DFT results

HgAl2Se4 (Fd-3m) by HSE06 -> theoretical smallest valence-to-conduction band separation at the same k-point 1.39 eV, theoretical SOC-corrected band gap 1.26 eV
orthorhombic N2SnZn (Pna2_1), (320) facet by r2SCAN (remark: may be polar) -> E_surf 1.70 J m⁻²
Ti2Ni3Zn (P-3m1) by r2SCAN (remark: the magnetic order is undecided) -> largest atomic magnetic moment 0.17 Bohr magnetons, volume magnetization μ_0M 0.00 T, magnitude of the spin polarisation P at the Fermi energy 0.00 %, energy gain of the FM state over the most stable alternative spin configuration 0.0 meV per magnetic atom
As2FeTi3 (P-4m2) by r2SCAN -> largest atomic magnetic moment 2.34 Bohr magnetons, volume magnetization μ_0M 0.00 T, magnitude of the spin polarisation P at the Fermi energy 0.00 %, energy gain of the FM state over the most stable alternative spin configuration -74 meV per magnetic atom
Hf5O2 (C2/c), (22-1) facet by r2SCAN -> workfunction 3.82 eV
CaPtZn2 (Pnma), (011) facet by r2SCAN -> E_surf 0.90 J m⁻²
CoGaTi (P-62m) by r2SCAN -> heat of formation -0.47 eV per atom
Gd2Mo3O12 (P-421m), interstitial H by r2SCAN -> binding energy of a single interstitial H atom -0.77 eV, lattice volume expansion due to a single hydrogen interstitial -10.5 Å³, net cell magnetic moment change ΔM for one added H atom 1 Bohr magnetons
BGe3V5 (P6_3/mcm), (10-10) facet by r2SCAN (remark: on (10−10), next to V) -> E_ads(dissociated H2, adjacent fragments, r2SCAN) -1.40 eV
MnNi2Te3 (P2_1/m) by r2SCAN+rVV10 (remark: the magnetic order is undecided) -> largest atomic magnetic moment 3.80 Bohr magnetons, volume magnetization μ_0M 0.21 T, magnitude of the spin polarisation P at the Fermi energy 40 %, energy gain of the FM state over the most stable alternative spin configuration -2 meV per magnetic atom
Co16CuSi15 (Fm-3m), (110) facet by r2SCAN -> E_surf 1.38 J m⁻²
AuSr4Zn3 (P4/mmm), (104) facet by RPBE -> RPBE E_ads(N2, molecular) -0.11 eV
Mo3N2 (Immm), (010) facet by r2SCAN+rVV10 -> E_surf 2.23 J m⁻²
CeNa2O3 (C2/c) by r2SCAN -> heat of formation -2.67 eV per atom
BaSn3 (P6_3/mmc), (30-31) facet by r2SCAN -> E_surf 0.42 J m⁻²
Ho3Tl (Pm-3m) by r2SCAN (remark: 4f levels left out) -> theoretical energy band gap 0.00 eV